Computed values

1. Ru2Al3 (space group I4/mmm), randomly placed Ru atoms on Al sites, 12.0 per 100 lattice sites, or 20% of the Al sites, begun with parallel moments, atoms at rest, averaged over directions, two spin channels in parallel: PBEsol + Kubo-Greenwood (remark: spin mixing could raise it; a cell changed shape, which a film might not allow) ρ_res 252 μΩ cm, specific residual resistivity of the defects ρ0/c 21 μΩ cm per % of sites